Computed values

r2SCAN+rVV10 shifted to the HSE06 gap predicts that CsKPH (No. 156) has a long-wavelength limit of the optical refractive index n∞ of 2.08, an electronic part of the relative permittivity (εel) of 4.34, a n at 589 nm of 2.32, a long-wavelength refractive-index anisotropy of 0.084, a double refraction for 589 nm light of 0.204 and a direct absorption onset at α = 1 μm⁻¹ of 2.36 eV. r2SCAN+U+rVV10 shifted to the HSE06 gap gives NaYCoCl6 (P-31c) a long-wavelength limit of the optical refractive index n∞ of 1.75, an electronic part of the relative permittivity (εel) of 3.07, a n at 589 nm of 1.78, a long-wavelength refractive-index anisotropy of 0.030, a double refraction for 589 nm light of 0.032 and a νd of 39. r2SCAN+rVV10 shifted to the HSE06 gap gives Cs3Rb2NaAs2 (No. 156) a long-wavelength limit of the optical refractive index n∞ of 2.72, an electronic part of the relative permittivity (εel) of 7.37, a n at 589 nm of 3.14, a long-wavelength refractive-index anisotropy of 0.103, a double refraction for 589 nm light of 0.900 and a direct absorption onset at α = 1 μm⁻¹ of 0.76 eV. r2SCAN shifted to the HSE06 gap predicts that Ca2OBrF (C2/m) has a long-wavelength limit of the optical refractive index n∞ of 1.72, an electronic part of the relative permittivity (εel) of 2.96, a n at 589 nm of 1.75, a long-wavelength refractive-index anisotropy of 0.052, a double refraction for 589 nm light of 0.054 and a νd of 41.